Task: estimate the PBEsol result for a single Mo adatom on Pd(111) (remark: functionals disagree on its spin).
Answer: distance to the nearest Pd atom (at the easiest hop's saddle) 2.26 Å, height above the clean surface's outermost atom (at the easiest hop's saddle) 1.46 Å, Bader charge (at the easiest hop's saddle) 0.84 e and magnitude of its Hirshfeld spin moment (at the easiest hop's saddle) 0.00 μB

Q: What does r²SCAN+rVV10 give for one W ad-atom on W(110) covered by 1.0 ML of pseudomorphic Pd (remark: the added element's arrangement is assumed)?
A: The distance to the nearest Pd atom (at its lowest site) is 2.39 Å, the height above the clean surface's outermost atom (at its lowest site) is 1.54 Å, the Bader charge (at its lowest site) is 0.65 e and the magnitude of its Hirshfeld spin moment (at its lowest site) is 1.60 μB.

Q: What does r²SCAN+rVV10 give for a single Pd adatom on one layer of pseudomorphic Pd on Ru(0001) (remark: the added element's arrangement is assumed)?
A: The distance to the nearest Pd atom (at its lowest site) is 2.60 Å, the height above the clean surface's outermost atom (at its lowest site) is 2.04 Å, the Bader charge (at its lowest site) is 0.00 e, the magnitude of its Hirshfeld spin moment (at its lowest site) is 0.00 μB and the energy in the hcp hollow less that in the fcc hollow is 0.008 eV.

Task: estimate the r²SCAN+rVV10 result for a lone molybdenum adatom on a pseudomorphic Pd monolayer film on Cu(111) (remark: a lower site may have been missed; the adatom is metastable, as it's lower once it enters or rearranges the surface; the adatom is partly embedded, or the surface buckles under it; functionals disagree on its spin; the added element's arrangement is assumed).
Answer: distance to the nearest Pd atom (at its lowest site) 2.53 Å, height above the clean surface's outermost atom (at its lowest site) 2.28 Å, Bader charge (at its lowest site) 0.69 e and magnitude of its Hirshfeld spin moment (at its lowest site) 3.32 μB